Formula, Space group, System, Theory, Remark, Result
a-Ta2O5 with an OH site density of 4.7 sites/nm², -, "tetraisopropoxohafnium adsorbed, 1.27 nm² surface unit cell", rev-vdW-DF2//r2SCAN+rVV10, not checked against measurements; one patch of a glass that a learned potential made; the adsorbed molecule has a nearly broken bond; the slab has a lower form, E_ads of the molecule (negative = bound) -2.37 eV
Cu, Fm-3m, Ta on Cu's site at the intrinsic stacking fault on (111), DFT (r2SCAN), not checked against measurements, "ΔE_seg (site adjacent to the fault plane, nearest position, negative = segregation favored) 0.019 eV; segregation energy at the lowest-energy site near the fault (negative = bound) -0.026 eV"